DFT results

H-covered diamond(111), neutral P atom on C's site, 0.88 nm² cell | r2SCAN+rVV10 (remark: a carrier lies partly on the slab's underside) | mean length of the P atom's bonds to the host (in the top atomic layer): 1.80 Å | mean length of the P atom's bonds to the host (in the top atomic layer, without that site's H): 1.78 Å